First-principles data

crystal; space group; functional; formation energy [eV/atom]
NbS₂I₂; C2/m; HSE06+D3; -0.8
Lu₂Cr₁₅Al₂; R-3m; GGA-PBE; 0.2
Li4Rh3Ge; Pmn21; r²SCAN; -0.3
ZnCo₂S₄; Fd-3m; r²SCAN; -0.6